Simulation summary

* tetragonal CuZr2As4 (#115), +1.5% biaxial strain in the (001) plane, other dimensions held: PBEsol (remark: without LO-TO splitting) ω_max(Γ) 232 cm^-1
* rhombohedral BiRbSeTe (#160): PBEsol (remark: without LO-TO splitting) ω_max(Γ) 143 cm^-1
* cubic Hf3Sb (#223): PBEsol (remark: without LO-TO splitting) ω_max(Γ) 200 cm^-1
* cubic ZnCuTiMg (#216), at 10 GPa: PBEsol (remark: without LO-TO splitting) ω_max(Γ) 330 cm^-1